Calculated properties

[PET-OMat-S (machine-learned potential)] Sc2AlN3 in P-3m1: VRH shear modulus G = 136.5 GPa, Young's modulus E in the Hill approximation = 336.1 GPa, c11 = 407.8 GPa, c12 = 119.6 GPa, c13 = 92.85 GPa, c33 = 449.4 GPa
[MACE-MPA-0 (machine-learned potential)] W6IrPt in P4/mmm: VRH shear modulus G = 67.31 GPa, Young's modulus E in the Hill approximation = 187.2 GPa, c11 = 349.6 GPa, c12 = 256.9 GPa, c13 = 251.4 GPa, c33 = 352.8 GPa
[MACE-MPA-0 (machine-learned potential)] ScAlGa2O6 in R3: VRH shear modulus G = 85.07 GPa, Young's modulus E in the Hill approximation = 222.2 GPa, c11 = 336.0 GPa, c12 = 155.5 GPa, c13 = 113.0 GPa, c33 = 295.9 GPa
[DFT-PBEsol] In3P2As in Imm2: VRH shear modulus G = 30.33 GPa, Young's modulus E in the Hill approximation = 78.38 GPa, isotropic Poisson ratio (VRH) = 0.292, HV (empirical estimate) = 4.580 GPa, longitudinal wave speed cL in a polycrystal = 4.515 km/s
[DFT (r2SCAN)] SnSiGe2 in P-4m2: VRH shear modulus G = 47.01 GPa, Young's modulus E in the Hill approximation = 114.5 GPa, c11 = 138.6 GPa, c12 = 20.32 GPa, c13 = 44.32 GPa
[PET-OMat-S (machine-learned potential)] AgTa2Sb3 in P-4m2: VRH shear modulus G = 57.90 GPa, Young's modulus E in the Hill approximation = 149.5 GPa, c11 = 157.3 GPa, c12 = 108.5 GPa, c13 = 78.82 GPa, c33 = 230.2 GPa
[DFT-PBE] FeSi-type OsSi in P213: VRH shear modulus G = 78.41 GPa, Young's modulus E in the Hill approximation = 209.4 GPa, c11 = 249.2 GPa, c12 = 192.9 GPa, c44 = 150.9 GPa
[DFT-PBE] NaTlZn2F6 in Pmm2: VRH shear modulus G = 28.34 GPa, Young's modulus E in the Hill approximation = 74.63 GPa, isotropic Poisson ratio (VRH) = 0.317, longitudinal wave speed cL in a polycrystal = 4.377 km/s, polycrystalline transverse sound velocity = 2.266 km/s